Calculated properties

H-transfer step from adsorbed MoH(CO)₂ to the Mo(110) surface, MoH(CO)₂* → Mo(CO)₂* + H*; non-spin-polarized r2SCAN+rVV10//rev-vdW-DF2 in VASP (remark: the same calculation in rev-vdW-DF2 missed its lab check; these minima needn't be the lowest); forward barrier from the local minimum just before the transition state 0.177 eV; reverse barrier from the local minimum just after the transition state 0.237 eV
a-InGaZnO<sub>4</sub> (cooling rate 3 K/ps), Zn atom (bonded to 4 O; 2.44 Å from the defect) at interstitial H (charge +1; as a hydroxyl; nearest metals Zn at 2.4 Å, In at 2.7 Å, Zn at 2.9 Å, Ga at 3.0 Å and Zn at 3.0 Å); r2SCAN (remark: not checked against measurements; a learned potential made the glass; includes a lasting rearrangement of the glass; without the cell's charged background, about 0.2 eV higher per unit of positive charge; with the core hole its sign may differ); initial-state Zn 1s binding-energy shift (relative to its element's mean in the defect-free film) 0.09 eV; initial-state Zn 1s binding-energy shift (relative to the same atom without the defect) 0.04 eV
amorphous SiO<sub>2</sub> bearing 4.1 OH groups per square nanometer, C atom (in C4H10O2Si; bonded to 3 H and C; one of 2 alike) of the adsorbed product of the step O-H* + O-Si(OEt)3* → (O)2Si(OEt)2* + EtOH (earlier: Si(OEt)4 binds at O-H and loses OEt as EtOH), adsorbed at an areal density of 0.69/nm²; HSE06 ΔSCF on r2SCAN+rVV10 geometries (remark: not checked against measurements; one small patch, and a learned potential made the glass; the surface is metastable, as it has a lower form; the product may have lower forms); core-level C 1s binding-energy shift (relative to C bonded to 3 H and C in gaseous Si(OEt)4) 0.13 eV
H-passivated Si(100)-2×1 with each dimer atom bonded to one H, reaction hexyne → C6H10* (in which the surface's Si-Si bond parts; hexyne = 3-hexyne), 1.18 nm² supercell, gas pressure 10 Pa; transition-state theory on rev-vdW-DF2//r2SCAN+rVV10 (remark: this method missed its lab check on sticking probabilities; with estimated vibrations); log10 of the net rate per site in s⁻¹, ignoring competing reactions (150 °C) -17.3; log10 of the net rate per site in s⁻¹, ignoring competing reactions (250 °C) -14.2; log10 of the net rate per site in s⁻¹, ignoring competing reactions (350 °C) -12.0; log10 of the net rate per site in s⁻¹, ignoring competing reactions (450 °C) -10.4
N_O in amorphous In-Ga-Zn-O (In:Ga:Zn = 5:1:6), average over sites, Fermi energy at the conduction band bottom, with respect to ½N<sub>2</sub> and ½O<sub>2</sub>; HSE06 (remark: a learned potential made the glass; not checked against measurements, and a related check on crystals missed; a single hole may be bound too weakly); formation energy (charge 0) 4.68 eV
amorphous TiO<sub>2</sub> surface bearing 4.1 OH groups per nm², reaction [C6H6N]* + MoO2Cl2 → Cl* + [C6H6N]MoO2Cl at a full inhibitor layer of aniline (bound by aniline + OH* → C6H6N* + H2O; 2.7 per nm²), less one molecule per cell,, 1.46 nm² supercell, gas pressure 10 Pa; transition-state theory on optB88-vdW//r2SCAN+rVV10 (remark: not checked against measurements; a higher saddle may lie on the way; an unconfirmed saddle; one patch of a glass that a learned potential made; the separated products may be too high; with estimated vibrations); log10 of the net rate per site in s⁻¹, ignoring competing reactions (250 °C) 4.2; log10 of the net rate per site in s⁻¹, ignoring competing reactions (400 °C) 4.1; log10 of the net rate per site in s⁻¹, ignoring competing reactions (550 °C) 3.7
bare TiN(100) slab, reaction Mo(PhEt)2 → Mo(PhEt)* + PhEt* (Mo(PhEt)2 = bis(ethylbenzene)molybdenum) at a full inhibitor layer of acetic acid (bound by AcOH → C2H3O2* + ½ H2; 5.6 per nm²), 1.78 nm² supercell, gas pressure 10 Pa; transition-state theory on r2SCAN+rVV10 (remark: not checked against measurements; from a constrained structure, not a true saddle; its electronic state is in doubt; with estimated vibrations); log10 of the prefactor of the reaction from the adsorbed state in s⁻¹ (250 °C) 12.8; log10 of the rate constant of the reaction from the adsorbed state in s⁻¹ (250 °C) -53.3
gas-phase reaction Pb(OMe)4 → Pb(OMe)3 + OMe; a collision-limit estimate on PBE0-D3(BJ) (remark: not checked against measurements); log10 of an upper bound on the high-pressure rate constant in s⁻¹ (200 °C) 3.3; log10 of an upper bound on the high-pressure rate constant in s⁻¹ (300 °C) 6.0; log10 of an upper bound on the high-pressure rate constant in s⁻¹ (400 °C) 8.0
unsupported 8-cation-layer HfO<sub>2</sub> (-101) slab cleaved from the monoclinic P21/c phase, 3 HF adsorbed on each surface per 35 Å² cell; LDA on r2SCAN+rVV10 geometries (remark: not checked against measurements; sensitive to the arrangement of H); magnitude of the difference between its faces' vacuum levels 0.00 eV
thermal ALD of TaN on N-terminated ε-TaN(10-11) from TaF5, then H2, then NH3, doses: 10 Pa for 2 s then 100 Pa for 10 s then 100 Pa for 10 s, with 5 s purges; a mean-field microkinetic model on rev-vdW-DF2 (worse than guessing on published processes) (remark: this model missed its lab check; the model lacks some of a nitride's states, so a lack of growth may be false; by-products leave only because the model's crowding weakens their binding; self-limited growth, off the film's composition; the amount may depend on the film's assumed reach); net N growth per cycle (300 °C) 0.27 atoms/nm²; net Ta growth per cycle (300 °C) 0.17 atoms/nm²
clean ruthenium (0001) surface, RuO4 adsorbed on a full inhibitor layer of ethanethiol (bound by EtSH → C2H5S* + ½ H2; 6.3 per nm²), less one molecule per cell,, 1.57 nm² periodic slab model; transition-state theory on optB88-vdW//r2SCAN+rVV10 (remark: not checked against measurements; its electronic state is in doubt; the inhibitors move aside, over an unknown barrier; with estimated vibrations); Arrhenius activation energy of molecular desorption (250 °C) 2.99 eV; log10 of the rate constant of molecular desorption in s⁻¹ (150 °C) -17.9; log10 of the rate constant of molecular desorption in s⁻¹ (250 °C) -11.1; log10 of the rate constant of molecular desorption in s⁻¹ (350 °C) -6.5
adsorbate-free Cu(111), surface Cu atom (bonded to 9 Cu, and to Sn of the adsorbate; 0.1 Å below the adsorbate-free surface's top heavy atom) beside reacted SnBr4 (split into Br2Sn (on Cu) and 2 × Br (on Cu)), adsorbed at an areal density of 1.14/nm²; r2SCAN+rVV10 (remark: other products may be lower); shortest bond length Cu-Cu 2.45 Å; longest bond length Cu-Cu 2.53 Å; bond length Cu-Sn (to the adsorbate) 2.60 Å
beta-Si<sub>3</sub>N<sub>4</sub> (space group P6<sub>3</sub>/m), iron on the silicon site (Fe<sub>Si</sub>), -1 charge state with 5 unpaired e⁻; PBEsol (partly with r2SCAN force constants) + T-matrix (remark: not checked against measurements; the defect's scattering is probably a little low; a weak resonance can come from the cell's size; leaves out scattering by the defect's spin or reorientation; this method makes the pure crystal's conductivity far too high); resonant phonon-scattering frequency 5.0 THz
fluorinated α-Al<sub>2</sub>O<sub>3</sub>(0001) with 10.2 F/nm², top Al atom (originally bonded to 3 F and 3 O) carrying 2 PMe3, with surface reconstruction, 1.37 nm² surface cell; r2SCAN+rVV10 (remark: a state may be metastable; the starting site has a lower form; the surface has many rebuilt forms, and lower ones may exist); Bader charge of the Al atom 2.49 e; total Bader charge of the ligands 0.27 e; outward displacement of the Al atom 0.85 Å; length of the Al atom's shortest bond to the surface 1.72 Å; number of the Al atom's remaining bonds to the surface 3
tetragonal (P42/nmc) ZrO2 with Tm on 12.5% of the cation sites and compensating vacancies on 3.12% of the O sites, stress-free, one quasi-random Zr28Tm4O62 cell; PBEsol (remark: not checked against measurements); shortest edge of the pseudocubic cell 5.100 Å; middle edge of the pseudocubic cell 5.107 Å; longest edge of the pseudocubic cell 5.136 Å
tetragonal PbTiO<sub>3</sub>(001) thin film (space group P4mm) with platinum (001) top and bottom electrodes shorted together, 17 cation planes thick, ending in PbO, fcc Pt strained to fit the film, abrupt single-domain model, with Sr in place of all the outermost cations at its top interface, polarized toward the top interface, planes counted from the interface that the polarization points away from; r2SCAN+rVV10 (remark: not checked against measurements); density of states at the Fermi level in cation plane 1 0.12 per eV per cation; density of states at the Fermi level in cation plane 2 0.043 per eV per cation; density of states at the Fermi level in cation plane 3 0.0053 per eV per cation; density of states at the Fermi level in cation plane 4 0.0027 per eV per cation; density of states at the Fermi level in cation plane 5 0.00014 per eV per cation; density of states at the Fermi level in cation plane 6 0.00016 per eV per cation